Task: estimate the DFT-r2SCAN result for orthorhombic terbium ruthenium germanide Tb3Ru2Ge3 in Cmcm, #63.
Answer: shear modulus 58.8 GPa, Young's modulus of elasticity 149 GPa, Poisson's ratio σ 0.27, ρ 9.24 g/cm3, bulk modulus −V(∂P/∂V) 107 GPa and universal elastic anisotropy (A_U) 0.21

Q: What does DFT-r2SCAN give for tetragonal Sc-Rh-Ir-Sn compound ScRhIrSn in I-4m2, #119?
A: The ⟨V_Bader⟩(Sc) is 9.6 Å^3, the ⟨V_Bader⟩(Rh) is 18.4 Å^3, the ⟨V_Bader⟩(Ir) is 21.7 Å^3 and the ⟨V_Bader⟩(Sn) is 16.2 Å^3.

Q: What does DFT-r2SCAN give for monoclinic Cu2HgGeSe3S in Cm, #8?
A: The shear modulus is 25.4 GPa, the Young's modulus of elasticity is 67.5 GPa, the Poisson's ratio σ is 0.33, the ρ is 6.22 g/cm3, the bulk modulus −V(∂P/∂V) is 66.1 GPa and the universal elastic anisotropy (A_U) is 0.92.

Q: What does DFT-r2SCAN give for monoclinic La6N5F in C2/m, #12 (remark: metallic, and in good metals electrons carry most of the heat)?
A: The bulk modulus divided by modulus of rigidity is 1.86, the longitudinal sound velocity is 5.40 km s⁻¹, the transverse sound velocity is 3.02 km s⁻¹, the average speed of sound is 3.36 km s⁻¹, the Debye temperature is 379 K and the minimum lattice thermal conductivity is 0.91 W/m·K.